Q: What does r2SCAN on HSE06 geometries give for a Re-on-Si substitution (Re_Si) in alpha-quartz SiO₂ in P3₂21 (charge -1, spin 2, about C2 symmetry, nucleus: O with 1 Si at 1.57 Å and 1 Re at 1.95 Å, 1.95 Å from the atom with the most spin, mean of 2 alike) (remark: the ground state is unsure; in a test radical the isotropic part was over 25% off the all-electron value)?
A: The a_iso(¹⁷O) is -9.37 MHz and the ¹⁷O anisotropic HFCC A_aniso (A∥ = A_iso + 2A_aniso) is 2.45 MHz.

Q: What does DD-PBE0 on HSE06 geometries give for a C–Si defect pair (C_O–Si_Hf) in monoclinic HfO₂ (charge +1, spin 1/2, on the O site with 4 Hf at a mean 2.20 Å, about C1 symmetry, nucleus: O with 3 Hf at 2.06 to 2.16 Å, 2.85 Å from the atom with the most spin) (remark: this charge is never the stable one)?
A: The a_iso(¹⁷O) is -5.53 MHz, the ¹⁷O anisotropic HFCC A_aniso (A∥ = A_iso + 2A_aniso) is -1.58 MHz, the CQ(¹⁷O) is 1.04 MHz and the net spin within the atom's Voronoi cell is 0.011 electrons.

Q: What does HSE06 give for a N-on-O substitution (N_O) in theta-Al₂O₃ (charge 0, spin 1/2, on the O site with 3 Al at a mean 1.79 Å, about Cs symmetry, nucleus: O with 4 Al at 1.79 to 2.00 Å, 2.86 Å from the atom with the most spin, mean of 2 alike)?
A: The a_iso(¹⁷O) is -0.86 MHz, the ¹⁷O anisotropic HFCC A_aniso (A∥ = A_iso + 2A_aniso) is -1.27 MHz, the CQ(¹⁷O) is -0.93 MHz, the η_EFG is 0.37, the net spin within the atom's Voronoi cell is 0.005 electrons and the p-projected spin magnetization within the atom's PAW sphere is 0.004 electrons.

Q: What does r2SCAN on HSE06 geometries give for a Si–vacancy defect pair (Si_Zn–V_Zn) in ZnO (charge +1, spin 1/2, about C1 symmetry, nucleus: O with 4 Zn at 1.96 to 1.99 Å, 3.01 Å from the atom with the most spin) (remark: in a test radical the isotropic part was over 25% off the all-electron value)?
A: The a_iso(¹⁷O) is -5.25 MHz and the ¹⁷O anisotropic HFCC A_aniso (A∥ = A_iso + 2A_aniso) is -7.98 MHz.

Q: What does PBEsol on HSE06 geometries give for N at an interstitial site (Nᵢ) in monoclinic ZrO₂ in P2₁/c (charge +2, spin 1/2, about C1 symmetry, nucleus: O with 3 Zr at 2.04 to 2.15 Å, 2.56 Å from the atom with the most spin)?
A: The a_iso(¹⁷O) is -3.71 MHz, the ¹⁷O anisotropic HFCC A_aniso (A∥ = A_iso + 2A_aniso) is -1.92 MHz, the CQ(¹⁷O) is -0.62 MHz and the net spin within the atom's Voronoi cell is 0.011 electrons.

Q: What does DD-PBE0 on HSE06 geometries give for C on O's site next to interstitial H in HfZrO4 in Pc (polar orthorhombic phase, Hf and Zr in alternate (001) planes, charge 0, spin 1/2, on the O site with 2 Hf and 1 Zr at a mean 2.11 Å, about C1 symmetry, nucleus: O with 2 Hf at 2.04 to 2.19 Å and 1 Zr at 2.14 Å, 2.63 Å from the atom with the most spin) (remark: this charge is never the stable one)?
A: The a_iso(¹⁷O) is -20.3 MHz, the ¹⁷O anisotropic HFCC A_aniso (A∥ = A_iso + 2A_aniso) is -8.81 MHz, the CQ(¹⁷O) is 1.38 MHz and the net spin within the atom's Voronoi cell is 0.053 electrons.

Q: What does HSE06 give for interstitial Ga in InGaZnO4 in P2/m (Ga and Zn ordered in rows, charge +2, spin 1/2, about Cs symmetry, nucleus: O with 1 Zn at 2.04 Å and 3 In at 2.10 to 2.16 Å, 2.1 Å from the atom with the most spin, mean of 2 alike) (remark: this charge is never the stable one)?
A: The a_iso(¹⁷O) is -74.3 MHz, the ¹⁷O anisotropic HFCC A_aniso (A∥ = A_iso + 2A_aniso) is -12.6 MHz, the net spin within the atom's Voronoi cell is 0.081 electrons, the atomic s spin population ρs (PAW sphere) is 0.009 electrons and the p-projected spin magnetization within the atom's PAW sphere is 0.061 electrons.